Calculated properties

PBEsol run on a 6-atom Ir cluster on bare TaC(100), unreacted with the surface (remark: the same calculation in r2SCAN+rVV10 missed its lab check) finished: energy of the heaped or upright form less the flat-lying form = -0.10 eV
a collision-limit estimate on CCSD(T)//PBE0-D3(BJ) run on gas-phase reaction BF2(OH) → BF(OH) + F (remark: not checked against measurements) finished: maximum possible log10 k∞ at 200 °C, k∞ in s⁻¹ = -60.3, maximum possible log10 k∞ at 300 °C, k∞ in s⁻¹ = -46.8, maximum possible log10 k∞ at 400 °C, k∞ in s⁻¹ = -37.2
scalar-relativistic ωB97M-V run on pair of neutral Y and Sb atoms in vacuum, lowest electronic state found, classical scattering by the repulsive part of the potential, by centre-of-mass energy (remark: not checked against measurements) finished: elastic momentum-transfer cross section Qm at 100 eV = 5.56 Å², elastic momentum-transfer cross section Qm at 300 eV = 3.41 Å², elastic momentum-transfer cross section Qm at 1000 eV = 1.87 Å², elastic momentum-transfer cross section Qm at 3000 eV = 0.993 Å²
r2SCAN with half a core hole run on amorphous In-Ga oxide (In:Ga = 3:1), O atom (neighbours Ga at 1.83 Å (which has 4 O), In at 2.09 Å (5 O), In at 2.15 Å (5 O); 3.02 Å from the defect) at an O vacancy (charge 0; the missing O was bonded to 3 In and 1 Ga; nearest metals Ga at 1.5 Å, In at 1.8 Å, In at 2.4 Å, In at 3.3 Å and Ga at 3.3 Å) (remark: such values missed their lab check; a learned potential made the glass) finished: oxygen K-edge absorption threshold shift ΔE relative to the same atom in the absence of the defect = -0.69 eV, shift of the intensity-weighted mean energy of the O K-edge absorption vs. the same atom with the defect absent = -0.09 eV
scalar-relativistic MP2 run on pair of neutral Cr and Cu atoms in vacuum, lowest electronic state found, spin-unrestricted (remark: less sure, as one determinant describes the pair poorly; unlike r2SCAN's) finished: net unpaired electron count at an internuclear distance of 1 Å = 1
ωB97M-V/C-PCM//B3LYP-D4 with no outer waters run on [Fe(NH3)5(H2O)]³⁺ + NH3 ⇌ [Fe(NH3)6]³⁺ + H2O in water (remark: the same calculation in ωB97M-V/SMD missed its lab check) finished: log stability constant (log₁₀ K) at 25 °C = 6.6
r2SCAN+rVV10 run on zinc blende GaN with In on 16.7% of the cation sites, stress-free, one quasi-random Ga40In8N48 cell (remark: not checked against measurements) finished: cell parameter a = 4.570 Å
r2SCAN+rVV10 on rescaled r2SCAN geometries run on titanium nitride (TiN) (space group Fm-3m, no. 225), oxygen trapped by the titanium vacancy, O next to 3 Ti and 4 N (remark: not checked against measurements) finished: binding energy Eb between the vacancy and the O interstitial (zero-point vibrations omitted, positive if binding is favourable) = 0.84 eV, zero-point-corrected vacancy binding energy E_bind of interstitial O (ZPE from r2SCAN, positive when binding is favorable) = 0.86 eV
LDA run on layered hexagonal Al0.75Sc0.25N alloyed with Ga (33.3% of the cation sublattice), flat layers imposed, stress-free, one quasi-random Al20Ga16Sc12N48 cell finished: cell parameter a = 3.383 Å, cell parameter c = 4.336 Å
transition-state theory on rev-vdW-DF2//r2SCAN+rVV10 run on amorphous HfO2 surface bearing 6.7 OH groups per nm², reaction [I]* + HfCl4 → Cl* + [I]HfCl3* at a full inhibitor layer of iodoethane (bound by EtI → C2H5* + I*; 1.7 per nm²), less one molecule per cell,, 1.19 nm² cell, gas at 10 Pa (remark: not checked against measurements; one patch of a glass that a learned potential made; with estimated vibrations) finished: common logarithm of the forward reaction rate coefficient (per second, from the adsorbed state) at 250 °C = -4.8
r2SCAN run on non-crystalline Ga-Zn oxide of metal composition Ga:Zn = 1:5, O atom (bonded to 1 Ga and 2 Zn; 2.88 Å from the defect) at an O vacancy holding one H (charge -1; as H on metal; the missing O was bonded to 1 Ga and 3 Zn; nearest metals Zn at 1.4 Å, Zn at 1.9 Å, Zn at 2.0 Å, Ga at 2.3 Å and Zn at 3.3 Å) (remark: not checked against measurements; a learned potential made the glass; it may ionize in a larger cell; metals trap two of the electrons, and in HSE06 such forms are almost never as stable as charge +1; without the cell's charged background, about 0.2 eV higher per unit of positive charge; with the core hole its sign may differ) finished: initial-state O 1s core-level shift (CLS) from the mean O binding energy in the defect-free film = -0.73 eV, initial-state contribution to the O 1s binding energy shift, referenced to the same atom with no defect present = 0.13 eV
HISS run on α-quartz silica, missing O atom (v_O), net spin 0 μB at charge 0 and 1 μB at charge -1 (remark: the same atoms are lower as another defect; this method missed its lab check) finished: (1-/0) acceptor level above the valence band = 8.64 eV, (1-/0) acceptor level below the conduction band = 0.34 eV
r2SCAN run on Ru(10-11) surface of hcp Ru with one chemisorbed C atom per cell, cut with its top layer 0.34 Å above the next, 105 Å² surface cell finished: average interfacial Ru-C bond length (added atoms to substrate) = 2.10 Å
PBE0-D3(BJ)//ωB97X-D3(BJ) run on gas-phase oxidative addition Rh(C2H4)(acac) + H2O → RhH(C2H4)(acac)(OH), acac: acetylacetonate (remark: the same calculation in ωB97M-V missed its lab check on activation energies) finished: enthalpy of the singlet transition state relative to the separated reactants at 298 K = 8.1 kJ mol⁻¹
r2SCAN+rVV10 run on silicon-rich hydrogenated amorphous silicon nitride (SiN:H) with 13% H (modelled as Si52N56H16), reaction Si-H + HF → Si-F + H2 of one molecule with one Si-H bond, at one 1.49 Å bond picked for a low product, with the attacked Si bonded to 1 H and 3 N, and the leaving H to 1 Si, at the transition state (remark: the glass is a bond-switching model) finished: net Bader charge of the silicon atom under attack = 3.04 e, Bader charge on the leaving H atom = -0.35 e, Bader charge on the F atom of the molecule = -0.80 e, QTAIM charge of the transferred H atom = 0.30 e
r2SCAN+SOC run on intermetallic Cu2HfIn (space group Fm-3m, no. 225) (remark: not checked against measurements) finished: ρ₀ × λ, isotropic constant electron mean free path = 12.6 ×10⁻¹⁶ Ω m²
r2SCAN run on an O vacancy with added 2 H near the interface of amorphous Al2O3 on amorphous InGaZnO4, 1.5 Å into the amorphous InGaZnO4 from interface 1 (remark: one site in one model; a nearby site is lower; a lower state of another sort isn't counted; a lower structure may be missing; the passivant doesn't stay bonded at the defect; includes a wider rearrangement of the stack; not checked against measurements) finished: total binding energy with respect to 2 isolated H atoms (positive = stable), Fermi level at the a-InGaZnO4 valence band edge = 8.93 eV, energy released on binding 2 free H atoms, for EF at mid-gap of amorphous InGaZnO4 = 7.42 eV, passivation energy gain relative to 2 free H atoms (positive = bound), for the Fermi level at EC in a-InGaZnO4 = 5.91 eV
r2SCAN+rVV10 run on single Co atom adsorbed on Cu(100) at a biaxial strain of −1.5% (remark: not checked against measurements) finished: hopping barrier along the easiest diffusion direction = 0.585 eV, energy barrier for the exchange mechanism with a surface atom = 1.077 eV
transition-state theory on r2SCAN+rVV10 run on amorphous TiO2 surface bearing 4.1 OH groups per nm², reaction O-[C3H9Si]* + HfCl4 → O-HfCl3* + [C3H9Si]Cl at a full inhibitor layer of (dimethylamino)trimethylsilane (bound by SiMe3(NMe2) + H* → SiC3H9* + C2H7N; 3.4 per nm²), less one molecule per cell,, 1.46 nm² cell, gas at 10 Pa (remark: not checked against measurements; one patch of a glass that a learned potential made; with estimated vibrations) finished: log10 A (s⁻¹), reaction from the adsorbed state, 250 °C = 13.1, common logarithm of the forward reaction rate coefficient (per second, from the adsorbed state) at 250 °C = -4.3
HSE06+rVV10 on r2SCAN+rVV10 geometries run on one aluminum atom on a suspended hexagonal BN single layer with one boron monovacancy (remark: not checked against measurements; leaving the opening costs more) finished: energy barrier for passing through the monolayer from the landing site = 0.28 eV
CCSD(T) with measured sublimation enthalpies run on reaction Rh(hfac)(CO)2(g) + Zn(C2H5)2(g) → Rh(s) + Zn(C2H5)(hfac)(g) + 1/2 C2H4(g) + 1/2 C2H6(g) + 2 CO(g), hfac: hexafluoroacetylacetonate finished: 298 K reaction enthalpy = -0.43 eV
PBEsol run on 4-atom Cu cluster on the bare ZrN(100) surface, unreacted with the surface (remark: the same calculation in r2SCAN+rVV10 missed its lab check; the flat form isn't level) finished: energy of the heaped or upright form less the flat-lying form = 0.89 eV
r2SCAN run on melt-quenched amorphous InGaZnO4 (quench rate 270 K/ps), O atom (bonded to 2 In, 1 Ga and 1 Zn; 3.27 Å from the defect) at interstitial H (charge -1; as H on metal; nearest metals Ga at 1.6 Å, Zn at 2.3 Å, Zn at 2.5 Å, In at 3.1 Å and Ga at 3.1 Å) (remark: such values missed their lab check; a learned potential made the glass; usually not the lowest form at this charge; the sign means little, as η is near 1) finished: ¹⁷O C_Q = 2.42 MHz, quadrupolar asymmetry = 0.92
PBE0-D4//rev-vdW-DF2 run on solid C3H6Cl6Si3 (SMILES Cl[Si]1(Cl)C[Si](Cl)(Cl)C[Si](Cl)(Cl)C1), molecular crystal, space group P-1, 2 formula units per primitive cell (remark: the same calculation in rev-vdW-DF2 missed its lab check on differences between like compounds) finished: electronic sublimation energy (no vibrational corrections) = 103.1 kJ mol⁻¹, molar enthalpy of sublimation at T = 298 K = 98.6 kJ mol⁻¹, van der Waals (D4) contribution to the static-lattice sublimation energy = 116.1 kJ mol⁻¹